Computed values

According to r²SCAN+rVV10, trigonal HfAg2Cl6 (No. 162) has a volume per atom of 25.1 Å3/atom.
At the r²SCAN with HSE06 band edges level, Li on Sr's site in SrMgF4 (Cmc21) (remark: further charges may be stable) shows an emission FWHM at 300 K for electron capture in charge state 0 of 1.08 eV.
According to r²SCAN, the trigonal GaInCu2O4(01-11) surface (No. 164) (terminated by half a layer of Ga over O) has a bulk CBM minus lowest unoccupied surface-state energy of 0.30 eV and a directionally averaged tensile surface stress of 0.0 N/m.
At the r²SCAN level, Cr/Mg site exchange in hexagonal CrMg15 (No. 187) (charge: 0) shows a total energy change on exchanging the positions of two nearby atoms of -0.12 eV.
According to HSE, N on Se's site in CdGa4Sb4Se (R3m) has a (0/−1) charge transition level above the VBM of 0.03 eV and a (0/−1) charge transition level below the CBM of 0.77 eV.
According to PBE0, a barium–aluminum defect pair (Ba_Hf–Al_Hf) in m-HfO2 has a pair binding energy ((Al_Hf–Ba_Hf)′′′ from Al_Hf′ + Ba_Hf′′, energy released on pairing) of 0.59 eV.
At the r²SCAN level, the tetragonal Ba5Si3(1 0 0) surface (No. 130) (terminated by Ba over Ba and Si) shows a directionally averaged tensile surface stress of 0.2 N/m.
At the r²SCAN level, the monoclinic CaMgAsO4F(1 1 0) surface (No. 15) (terminated by O over CaAsO) shows a surface energy σ of 1.08 J/m^2.